Calculated properties

BiIn₂ in P6̄m2, hexagonal, neutral indium vacancy defect (11-fold site), supercell size: 27 atoms / DFT-PBE / density of electronic states g(E) within roughly 0.4 eV on either side of the Fermi level 0.469 states/eV per atom
HgTi₂C₂ in P4mm, tetragonal / DFT-r2SCAN / density of electronic states g(E) within roughly 0.4 eV on either side of the Fermi level 0.280 states/eV per atom